Computed values

Q: What does DFT (PBEsol) give for a chromium atom occupying an aluminum lattice site (Cr_Al) in tetragonal copper dialuminide in I4/mcm, tetragonal?
A: The local magnetic moment of the Cr defect atom along the cell's is 2.99 μB.

Q: What does DFT (PBEsol) give for a chromium atom occupying a cobalt lattice site (Cr_Co) in cubic cobalt disilicide in Fm-3m, cubic (remark: it's magnetic in only some functionals)?
A: The local magnetic moment of the Cr defect atom along the cell's is 1.14 μB.

Q: What does RPBE give for Cr on Nb's site in Nb in Im-3m (remark: it's magnetic in only some functionals)?
A: The local magnetic moment of the Cr defect atom along the cell's is 1.80 μB.

Q: What does DFT (PBEsol) give for a chromium atom occupying a scandium lattice site (Cr_Sc) in cubic scandium trialuminide in Pm-3m, cubic?
A: The local magnetic moment of the Cr defect atom along the cell's is 2.37 μB.

Task: estimate the RPBE result for a chromium atom occupying an aluminum lattice site (Cr_Al) in cubic ruthenium aluminide in Pm-3m, cubic (remark: it's magnetic in only some functionals).
Answer: local magnetic moment of the Cr defect atom along the cell's 0.81 μB

Task: estimate the RPBE result for a substitutional chromium impurity (Cr_Al) in cubic aluminum in Fm-3m, cubic (remark: it's magnetic in only some functionals).
Answer: local magnetic moment of the Cr defect atom along the cell's 2.50 μB